Simulation summary

triclinic NiWSiO6 (space group P-1) by r²SCAN+U → formation energy per atom -2.26 eV/atom